DFT results

Formula; Case; Theory; Remark; Result
isolated B⁰–Pt⁰ atom pair; lowest electronic state found, relative to the separated-atom limit; scalar-relativistic Hartree-Fock; "not checked against measurements; lacks spin-orbit coupling, which matters here"; "two-body interaction energy at 1.4 Å separation 1.146 eV; two-body interaction energy at 1.5 Å separation -0.930 eV"
isolated Ar⁰–Tl⁰ atom pair; lowest electronic state found, relative to the separated-atom limit; scalar-relativistic Hartree-Fock; "not checked against measurements; lacks spin-orbit coupling, which matters here"; "two-body interaction energy at 2.8 Å separation 0.496 eV; two-body interaction energy at 3 Å separation 0.275 eV; two-body interaction energy at 3.25 Å separation 0.130 eV"